According to ωB97M-V//ωB97X-D3(BJ), the gas-phase dissociation Cr(CO)4(CNMe)⁻ → Cr(CO)4 + CNMe⁻ (as loosely held pieces) (CNMe: methyl isocyanide) (remark: not checked against measurements) has a reaction energy for dissociation at 0 K of 3.30 eV. At the ωB97M-V//ωB97X-D3(BJ) level, the gas-phase dissociation AlMe2(AsH3)⁻ (in loosely held pieces) → AlMe(AsH3) + CH3⁻ (remark: not checked against measurements) shows a reaction energy for dissociation at 0 K of 2.70 eV. At the ωB97M-V//ωB97X-D3(BJ) level, the gas-phase dissociation RhCp(vtms)⁻ (rearranged) → Rh(vtms)⁻ + Cp (vtms: vinyltrimethylsilane) (remark: not checked against measurements) shows a reaction energy for dissociation at 0 K of 3.94 eV. According to ωB97M-V//ωB97X-D3(BJ), the gas-phase dissociation ScEt3⁻ (rearranged) → ScEt2⁻ + C2H5 (remark: not checked against measurements) has a reaction energy for dissociation at 0 K of 2.44 eV. At the ωB97M-V//ωB97X-D3(BJ) level, the gas-phase dissociation Ni(CO)3(py)⁻ (in loosely held pieces) → Ni(CO)3⁻ + pyridine (py: pyridine) (remark: not checked against measurements; the double hybrid and the other functionals disagree) shows a reaction energy for dissociation at 0 K of 0.32 eV. According to ωB97M-V//ωB97X-D3(BJ), the gas-phase dissociation ScCl2(OtBu)⁻ → ScCl2⁻ + OtBu (remark: not checked against measurements; unsure, as CCSD(T) disagrees) has a reaction energy for dissociation at 0 K of 4.80 eV. At the ωB97M-V//ωB97X-D3(BJ) level, the gas-phase dissociation Te(NEt2)(OH)⁺ → Te(OH) + NEt2⁺ (rearranged) (remark: not checked against measurements; the ion is at best metastable) shows a reaction energy for dissociation at 0 K of -0.34 eV. According to ωB97M-V//ωB97X-D3(BJ), bond cleavage in isolated Mn(CF3)(CO)4⁻ giving Mn(CO)4⁻ + CF3 (remark: not checked against measurements; far from the other functionals; the double hybrid and the other functionals disagree) has a reaction energy for dissociation at 0 K of 3.34 eV. At the ωB97M-V//ωB97X-D3(BJ) level, the gas-phase dissociation Ni(allyl)(hfac)⁻ → Ni(allyl)⁻ + hfac (hfac: hexafluoroacetylacetonato) (remark: not checked against measurements) shows a reaction energy for dissociation at 0 K of 5.64 eV. According to ωB97M-V//ωB97X-D3(BJ), the gas-phase dissociation PCl2(hmds)⁻ → PCl(hmds) + Cl⁻ (hmds: bis(trimethylsilyl)amido) (remark: not checked against measurements) has a reaction energy for dissociation at 0 K of 0.96 eV. At the ωB97M-V//ωB97X-D3(BJ) level, the gas-phase dissociation CuCl(NMe3)⁻ (in loosely held pieces) → Cu(NMe3) + Cl⁻ (remark: not checked against measurements; the ion is at best metastable; a dipole-bound anion wouldn't show in this basis) shows a reaction energy for dissociation at 0 K of 1.11 eV.